First-principles data

| compound | case | functional | remark | q_Bader(ads) [e] | change in work function due to adsorption [eV] | highest harmonic vibrational frequency of the adsorbate [cm^-1] |
|---|---|---|---|---|---|---|
| MoO₂Cl₂ adsorbate on Si-terminated Mo₃Si(110) bearing 16.3 O atoms nm⁻² | slab area 1.35 × 10⁻¹⁴ cm² per cell | rev-vdW-DF2 | the surface itself rearranges; the layer rearranges into a higher form than its reference, and a lower one may exist; an adsorbed state may be short-lived; it may split as it lands; the layer has a lower arrangement that the search missed; the search may have missed a lower arrangement of the layer; may include a further rebuilding of the surface | -1.26 | -0.48 | 796 |
| Ru(MeCp)2 adsorbed on Ru(0001) precovered with 10.1 H per nm² | slab area 1.59 × 10⁻¹⁴ cm² per cell | rev-vdW-DF2 | the search may have missed a lower arrangement of the layer | 0.06 | -1.30 | 3149 |
| Al(CH3CH(CH2)CH3)3 adsorbed on Al-terminated RuAl(100) precovered with 1.9 tmm per nm² | 1.61 nm² cell, tmm: trimethylenemethane | rev-vdW-DF2 | - | -0.09 | -0.29 | 3005 |
| Mo(CH₂CHCH₂)₄ on Mo(110) with 9.1 preadsorbed NH per nm² | slab area 1.75 × 10⁻¹⁴ cm² per cell | rev-vdW-DF2 | the layer rearranges into a higher form than its reference, and a lower one may exist; the layer has a lower arrangement that the search missed | -1.73 | 0.25 | 3087 |